Calculated properties

Task: estimate the hybrid DFT (HSE06) result for an As dangling bond (backed by one As, one Ga and one In) with added F near the interface of Al2O3 on As-terminated In0.5Ga0.5As(001) (depth 1.3 Å in In0.5Ga0.5As from interface 2, between its lower As-terminated (001) face and Al2O3) (remark: one site in one model; the passivant doesn't stay bonded at the defect; the defect moves or rebonds away from this site; this method missed its lab check).
Answer: isotropic As-75 hyperfine coupling of the atom with the most spin (charge state -1) 264.2 MHz